hexagonal AgAu$_3$Sc$_4$O$_8$ (space group P6$_3$/mmc)
functional: r²SCAN
net magnetic moment μ: 0.00 μB per atom

ScInSe3 (space group R3c)
functional: r²SCAN
net magnetic moment μ: 0.00 μB per atom